First-principles data

clean Si(001)-(2×1) with its surface layer replaced by As, reaction Pb (adatom) + As (top layer) → Pb (top layer) + As (adatom) (incorporation of an adatom), lateral cell area of 2.36 nm² by r²SCAN+rVV10 → mean adatom–host bond distance for lead 2.79 Å, average Pb–host bond length for Pb in the top layer 2.86 Å